Crystal, Case, Theory, Remark, "Energy change on filling the oxygen vacancy from ½N2 (charge 0 before and -1 after, Fermi level at the conduction band edge, negative if favourable) [eV]", "Energy change on filling the oxygen vacancy from ½N2 (charge +2 before and -1 after, Fermi level at the conduction band edge, negative if favourable) [eV]"
low-density amorphous InGaZnO4 (4.75 g/cm³) with one O atom replaced by N, "oxygen site, original nearest neighbors: Ga 1.82 Å, In 2.07 Å, In 2.17 Å", HISS, "a learned potential made the glass; not checked against measurements, and a related check on crystals missed; one site in one model", 0.51, -2.26